First-principles data

compound; symmetry; case; theory; remark; result
amorphous In-Ga oxide (In:Ga = 1:5); -; O atom (bonded to 3 Ga at 1.83 to 2.02 Å), defect-free, quenched sample 2; r2SCAN; "such values missed their lab check; a learned potential made the glass"; "C_Q(¹⁷O) 5.28 MHz; electric-field-gradient (EFG) asymmetry η 0.38"
Al-doped polar orthorhombic Hf0.5Zr0.5O2 (Pca2₁) with Al on 6.25% of cation sites and charge-compensating vacancies on 1.56% of O sites; -; (111) layer strained biaxially by 0%, random alloy modelled by a single Hf15Zr15Al2O63 SQS, no domain walls, long axis as 1 and polarization direction as 3, fluorite taken as the nonpolar reference; LDA; not checked against measurements; "elastic tensor component C11 362 GPa; elastic tensor component C22 401 GPa; elastic tensor component C33 400 GPa; elastic tensor component C23 140 GPa; elastic tensor component C13 119 GPa; elastic tensor component C12 148 GPa"
monoclinic hafnium dioxide; P21/c, no. 14; gold at an interstitial site, M_tot = 0 μ_B at q = +1, M_tot = 1 μ_B at q = 0; DD-r2SCAN; "one charge is never the lowest (negative U); from an extrapolated curve; such barriers missed their lab check, and real ones can be far lower"; height of the crossing point above the initial-state minimum in the configuration coordinate diagram, electron capture at q = +1 0.14 eV
gas-phase dissociative ionization e⁻ + AlMe(O2CH) → AlMe + O2CH⁺ (rearranged) + 2 e⁻; -; -; PBE0-D3(BJ)//ωB97X-D3(BJ); not checked against measurements; thermochemical reaction threshold ΔE(0 K) 11.82 eV
the gas-phase dissociative ionization e⁻ + SeH(OiPr) → Se(OiPr) + H⁺ + 2 e⁻; -; -; r2SCAN-D4//ωB97X-D3(BJ); not checked against measurements; thermochemical reaction threshold ΔE(0 K) 16.46 eV
aqueous-phase deprotonation [Cu(OH)(H2O)5]²⁺ → [CuO(H2O)4]⁺ + H⁺ + H2O; -; -; LC-ωPBE-D3(BJ)/SMD//B3LYP-D4 with no outer waters and a literature proton hydration energy; "the same calculation in ωB97M-V/SMD missed its lab check; the method's mean absolute error on like measurements is 4.1 log units; a ligand is largely a radical, so the oxidation state is only formal"; acid ionization constant (pK_a) at 25 °C -3.1
W(NtBu)2(NMe2)2 adsorbed on Si(111), with one CH3 on each top Si atom; -; intact molecule, surface coverage 0.65 nm^-2; r2SCAN+rVV10; not checked against measurements; E_ad (negative values indicate attraction to the surface) -0.64 eV
reaction MoCp(CO)(NO)* → MoCp(NO)* + CO* on Mo(111); -; -; r2SCAN+rVV10//rev-vdW-DF2; "the same calculation in rev-vdW-DF2 missed its lab check; a reactant or product has no intact minimum; further bonds break past the saddle"; E_a from the adsorbed reactant 0.06 eV
wz-GaN with a cation-site In concentration of 41.7%; -; fully relaxed Ga28In20N48 supercell, one special quasi-random structure; HSE06; this method missed its lab check; calculated E_gap (counting any defect levels) 1.88 eV
one Mo atom on free-standing monolayer 1H-WSe2 with two Se vacancies, one in each face and as close as they can be; -; -; RPBE on r2SCAN+rVV10 geometries; the same calculation in r2SCAN+rVV10 missed its lab check; "depth of the deepest binding site below the free-atom energy (positive if bound) 2.91 eV; penetration transition-state energy vs. free atom -0.76 eV; energy change from an adatom on the pristine sheet to the most stable site -2.65 eV; transition-state energy for passing through the sheet, relative to an adatom on the pristine sheet -0.51 eV"
vacancy-compensated N-doped tetragonal ZrO2 (P42/nmc), with N on 3.12% of anion sites and vacancies on 1.56% of O sites; -; clamping: polar-phase (001) plane at +2% biaxial strain, orientation: lowest in energy for this phase, cell: Zr32O61N2; LDA; "the same calculation in r2SCAN+rVV10 missed its lab check; the tetragonal cell is distorted, and is tetragonal only on average"; "mean static dielectric constant at fixed strain 18.7; static ε_zz at fixed strain, z along the film normal and the fourfold axis normal to z 20.2; lowest principal static κ at fixed strain 15.4; intermediate principal value of the clamped static dielectric tensor 20.0; largest principal static dielectric constant at fixed strain 20.7"
CH2C(O)CHCC* dissociation into CCCHCO* and CH2* on Co(0001); -; -; harmonic transition-state theory on r2SCAN+rVV10//rev-vdW-DF2; the same calculation in rev-vdW-DF2 missed its lab check on barriers; "log10 k_f(200 °C) in s⁻¹ 7.1; log10 k_f(300 °C) in s⁻¹ 8.2; log10 k_f(400 °C) in s⁻¹ 9.0"
a-InGaZnO (In:Ga:Zn = 5:1:3); -; "Zn atom (neighbours O at 1.95, 1.96 and 1.97 Å; nearest metal Zn at 2.69 Å; 1.88 Å from the defect) with the most spin in its sphere at an O vacancy (charge +1; the missing O was bonded to 3 In and 1 Zn; nearest metals Zn at 1.9 Å, In at 2.1 Å, In at 2.2 Å, In at 2.8 Å and Zn at 3.0 Å)"; r2SCAN; "a learned potential made the glass; it may ionize in a larger cell; this form is never the stable one in HSE06"; "integrated s spin density within the atom's PAW sphere 0.054 electrons; spin-up minus spin-down p occupancy of the atom's PAW sphere 0.045 electrons; spin-up minus spin-down d occupation in the atom's PAW sphere 0.003 electrons"
low-density a-InGaZnO4 (ρ = 5.24 g/cm³); -; O atom (bonded to 2 In and 1 Ga at 1.82 to 2.14 Å), quenched sample no. 7, free of defects; r2SCAN with semicore states; "such values missed their lab check; a learned potential made the glass"; C_Q(¹⁷O) 5.87 MHz
aq. HO2⁻ oxidation of GeH2(SiH3)-SiH3 (Ge-Si bond, cluster model for SiGe); -; stepwise oxidation mechanism, 3 additional explicit waters, etchant concentration 1 mol/L; ωB97M-V/SMD//B3LYP-D4; this method missed its lab check; "ΔG(separated reactants → reactant complex) at 25 °C 15.1 kJ/mol; G_rel of the 1st TS (forming Si–O bond, 25 °C, zero at separated reactants) 34.1 kJ/mol; ΔG (separated reactants → intermediate, bond uncleaved, T = 25 °C) 12.9 kJ/mol; Gibbs energy of the second transition state relative to the separated reactants (Ge-O forms, Ge-Si breaks and O-O breaks, 25 °C) 44.2 kJ/mol; Gibbs free energy of the product complex relative to the separated reactants at 25 °C -417.6 kJ/mol"
the gas-phase dissociative electron attachment e⁻ + RuBr2 → RuBr⁻ + Br; -; -; CCSD(T)//ωB97X-D3(BJ); not checked against measurements; thermochemical reaction threshold ΔE(0 K) 1.82 eV